According to DFT-r2SCAN, orthorhombic Ta3Te (space group Cmcm) has a net magnetic moment μ of 0.00 μB/atom.

At the DFT-r2SCAN level, rhombohedral CaIn2TiO6 (space group R3) shows a formation energy from the elements of -2.58 eV per atom.

At the DFT-r2SCAN level, Hf2Mn4AuGa2C3 (space group Cmcm) shows a ρ_calc of 10.17 g/cc, an energy relative to competing phases of 113 meV/atom, a crystal binding energy relative to isolated atoms of 5.21 eV per atom and an electronic DOS g(EF) of 0.44 per eV per atom.

According to DFT-PBEsol, hexagonal CoNi6Ga (space group P-6m2) has a bulk elastic modulus of 220 GPa.

According to r²SCAN+rVV10, orthorhombic Y4TiSb5 (space group Pmmn) has a net magnetic moment μ of 0.00 μB/atom.

At the DFT-r2SCAN level, orthorhombic Si2BAs (space group Pna21) shows a volume per atom of 16.2 Å³/atom.

At the DFT-r2SCAN level, the (001) facet of tetragonal Sr2ReO4 (space group P4/n) shows a surface energy σ of 0.72 J/m2.

At the DFT-r2SCAN level, Heusler Ir2MnAl (space group Fm-3m) shows a net magnetic moment μ of 0.00 μB/atom.

At the r²SCAN linear response level, tetragonal cobalt monoxide (CoO) (space group P42/mnm) shows a magnon bandwidth from linear-response theory of 42 meV and a mean-field Néel temperature T_N from linear-response theory of 147 K.

According to DFT-r2SCAN, the (111) facet of orthorhombic K2MgSiO4 (space group C2221) (remark: may be polar) has a surface energy σ of 0.82 J/m2.

According to DFT-r2SCAN, tetragonal Nb2Mo2Mn8InAlSn2 (space group P4/mmm) has a rigidity modulus of 52 GPa and a Young modulus of 136 GPa.

At the DFT-PBEsol level, orthorhombic HfTi2Cr3Ge3 (space group Amm2) shows a maximum magnetic moment on an individual atom of 1.29 μ_B, a Js of 0.32 T, an unsigned degree of spin polarisation at EF of 64 % and an energy change from FM to the most stable non-FM ordering of 29 meV per magnetic atom.